AcOsN3 (space group Pm-3m) by r²SCAN+rVV10 -> formation enthalpy -0.6 eV/atom
IrI3F2 (space group P2/m), no spin by rev-vdW-DF2 -> formation enthalpy -0.7 eV/atom
RbNa(IO3)2 (space group No. 14) by r²SCAN -> formation enthalpy -0.9 eV/atom
MgAlSi (space group No. 189) by r²SCAN -> formation enthalpy 0.0 eV/atom
AgRh(CO3)2 (space group No. 165) by r²SCAN+D4 -> formation enthalpy -1.1 eV/atom
ErScO3 (space group Pnma) by r²SCAN -> formation enthalpy -3.9 eV/atom
ScZr (space group No. 51) by r²SCAN+rVV10 -> formation enthalpy 0.0 eV/atom
LiCdBS3 (space group No. 9) by r²SCAN+rVV10 -> formation enthalpy -0.8 eV/atom
Sn2Sb2Po5 (space group No. 164) by optB86b-vdW -> formation enthalpy -0.1 eV/atom
AuSiP (space group No. 160) by r²SCAN+D4 -> formation enthalpy -0.2 eV/atom
CsKAu2S2 (space group No. 38) by r²SCAN+rVV10 -> formation enthalpy -0.8 eV/atom
InSnSeCl (space group No. 129) by vdW-DF3-opt2 -> formation enthalpy -0.7 eV/atom
Ta6NbAl (space group No. 25) by r²SCAN -> formation enthalpy -0.1 eV/atom
InI2F (space group No. 87) by r²SCAN+rVV10 -> formation enthalpy -1.2 eV/atom
Ca2Pt3Si (space group No. 166) by r²SCAN -> formation enthalpy -1.1 eV/atom
ZrSnO4 (space group No. 13) by r²SCAN+rVV10 -> formation enthalpy -2.8 eV/atom
CuInBr4 (space group No. 112) by r²SCAN+rVV10 -> formation enthalpy -0.7 eV/atom
indium arsenate (space group No. 82) by r²SCAN+rVV10 -> formation enthalpy -1.5 eV/atom; vs lab value: InAsO4 (phase not stated): formation enthalpy = -233.8 kcal/mol (298 K)
LiAuSb (space group No. 216) by GGA-PBE -> formation enthalpy -0.5 eV/atom
Cs2PbSe2 (space group Ibam) by r²SCAN+rVV10 -> formation enthalpy -1.1 eV/atom
Cs2BiReO6 (space group No. 8) by r²SCAN -> formation enthalpy -1.7 eV/atom
ZrTi3As2 (space group P4/mmm) by r²SCAN -> formation enthalpy -1.0 eV/atom
RbNa2Nb3O9 (space group No. 8) by r²SCAN+rVV10 -> formation enthalpy -2.7 eV/atom
CaPdAs2 (space group No. 63) by r²SCAN+rVV10 -> formation enthalpy -0.8 eV/atom